According to GGA-PBEsol, Mg-doped Σ11 (113)[1-10] symmetric tilt grain boundary in fcc Cu (1 solute atom per 0.85 nm²) (remark: the same calculation in r2SCAN missed its lab check) has a segregation energy at the preferred site with respect to the substitutional position in bulk Cu (negative = exothermic) of -0.26 eV.